Cu₂YLaO₂Te₂ [No. 99], neutral Cu antisite on the Y site, 32-atom cell by r²SCAN => average outward displacement of the defect's nearest neighbors 0.105 Å, maximum change in position of a host atom 0.107 Å
AlAuCaSr [No. 38], neutral vacancy on the Ca sublattice, 24-atom cell by r²SCAN => average outward displacement of the defect's nearest neighbors 0.154 Å, maximum change in position of a host atom 0.342 Å